First-principles data

Formula	Symmetry	System	Method	Remark	Result
Bi3SbTe6	R-3m, No. 166	-	r2SCAN+rVV10	-	enthalpy of formation -0.2 eV atom⁻¹
RaTl2GeTe4(2 1 1) surface	I-42m, No. 121	-	r2SCAN	-	surface formation energy 0.3 J m-2
Sn2NbTi	P1, No. 1	-	r2SCAN	-	enthalpy of formation -0.3 eV atom⁻¹
TiMnO4	I41md, No. 109	-	r2SCAN	not an altermagnet	degree of spin polarisation of a current flowing in the best direction 0.00 %; max. AM spin splitting 0.00 eV; mean altermagnetic band splitting 0.000 eV
Sn4Ba3Ge2(01-12) surface	P3m1, No. 156	-	r2SCAN	-	surface formation energy 0.6 J m-2
ScSiS3	R-3	-	r2SCAN+rVV10	-	magnetic moment 0.0 μB per atom
Cd3Cr8GeS16	P-4m2	-	r2SCAN	-	K0 85 GPa
Fe3TaSe5	P-1	-	r2SCAN+rVV10	-	enthalpy of formation -0.5 eV atom⁻¹
Ni2FeSbO6	R3	-	PBE0	-	average volume per atom 10 Å³ per atom
aluminum orthovanadate	Cmcm, No. 63	-	r2SCAN	-	average volume per atom 11 Å³ per atom
AlNaSi5	Cmc21, No. 36	-	LAK	-	crystal density 2.22 g/cm^3; energy above the convex hull of competing phases 91 meV/atom
NiFe3B2	Fmm2, No. 42	-	r2SCAN	-	crystal density 7.62 g/cm^3; cohesive energy 5.41 eV atom⁻¹; total DOS at the Fermi energy 0.365 per eV per atom
RuSr2IO6	P-1, No. 2	-	r2SCAN+rVV10	-	largest local moment 1.35 μ_B; volume magnetization μ0M 0.00 T; absolute spin polarisation at the Fermi level 0.00 %; energy gain of the FM state over the most stable alternative spin configuration -105 meV per magnetic atom
Nb6Mn6BeSi5	P-62m	u: 6.5, j: 0.84, double counting: fixed, bands: r2scan, kelvin: 660	r2SCAN+DMFT at 660 K with U = 6.5 eV, J = 0.84 eV and a fixed double counting	-	relative DMFT spectral weight of the magnetic ions at the poorer gap edge (taken as 0 for no gap or a gap set by a wide band) 0.00 %
GaV2O4	I-4m2	-	HSE06	-	HSE06 mean altermagnetic band splitting 0.130 eV
GaRh4NiFe6	P4/mmm, No. 123	-	r2SCAN	-	largest local moment 3.40 μ_B; volume magnetization μ0M 1.68 T; absolute spin polarisation at the Fermi level 57 %; energy gain of the FM state over the most stable alternative spin configuration 29 meV per magnetic atom
RuFe	R-3m, No. 166	-	r2SCAN	-	enthalpy of formation 0.2 eV atom⁻¹
ordered CoI0.5Br1.5	C2, No. 5	-	r2SCAN+U	-	largest local moment 2.58 μ_B; volume magnetization μ0M 0.00 T; energy gain of the FM state over the most stable alternative spin configuration -25 meV per magnetic atom
Cr2TiNb10VO8	P4/mmm	-	r2SCAN	-	largest local moment 2.78 μ_B; volume magnetization μ0M 0.19 T; absolute spin polarisation at the Fermi level 20 %; energy gain of the FM state over the most stable alternative spin configuration 6 meV per magnetic atom
Mo9Ge	P4/n, No. 85	-	r2SCAN	-	magnetic moment 0.0 μB per atom
antiperovskite ZnFe3N(3 1 0) surface	-	-	r2SCAN	-	work function 4.1 eV
InTl7O12	R-3, No. 148	-	r2SCAN	-	average volume per atom 15 Å³ per atom
BiMg3As2P	P63/mmc, No. 194	-	PET-MAD, harmonic, on a structure that the potential relaxed and DFT didn't	-	lowest Γ-point optical phonon frequency from a machine-learned potential (negative if imaginary) -46 cm⁻¹; maximum phonon frequency at Γ from a machine-learned interatomic potential (no NAC) 407 cm⁻¹; lowest vibrational wavenumber among modes that double the unit cell (machine-learned force field, negative when imaginary) -40 cm⁻¹; MLIP minimum phonon frequency ω_min (negative if imaginary, otherwise 0) -46 cm⁻¹; MLIP maximum phonon frequency 407 cm⁻¹
NaMn3O6	Cmcm	-	r2SCAN+U+rVV10	-	shear elastic modulus 41 GPa; Young modulus 104 GPa